Calculated properties

Formula; Symmetry; Case; Theory; Remark; Result
cubic Y2O3; Ia-3; Co on Y's site, in its lowest form at each charge; DD-r2SCAN; "the supercell may bias an open shell's anisotropy; not checked against measurements"; "rate of change of the formation energy with equibiaxial tensile strain in (001), charge -1, Fermi level at the top of the valence band 57 meV/%; strain derivative of the defect formation energy for uniaxial stress along [110] (tensile strain positive), charge state -1, EF at the VBM, minimum over defect orientations 7 meV/%; max ∂E_form/∂ε for [110] uniaxial stress, tension positive, maximum taken over orientations, charge state q = -1, εF = VBM 39 meV/%"
monoclinic HfO2; P21/c; Ba on Hf's site next to Nb on Hf's site, in its lowest form at each charge; DD-r2SCAN; "the supercell may bias an open shell's anisotropy; not checked against measurements"; "rate of change of the formation energy with equibiaxial tensile strain in (001), charge -2, Fermi level at the top of the valence band -428 meV/%; first derivative of the defect formation energy with respect to tensile strain, [100] uniaxial stress, q = -2, Fermi level pinned at the top of the valence band -200 meV/%"
alpha-quartz silicon(IV) oxide; P3₂21, No. 154; complex formed by B incorporated on the Si sublattice and a Na interstitial defect (B(Si)–Naᵢ), lowest formation energy configuration for each q; DFT-HSE06; "the supercell may bias an open shell's anisotropy; not checked against measurements"; "rate of change of the formation energy with equibiaxial tensile strain in (001), charge +1, Fermi level at the top of the valence band -49 meV/%; strain derivative of the defect formation energy for uniaxial stress along [100] (tensile strain positive), charge state +1, EF at the VBM, minimum over defect orientations -80 meV/%; max ∂E_form/∂ε for [100] uniaxial stress, tension positive, maximum taken over orientations, charge state q = +1, εF = VBM 29 meV/%"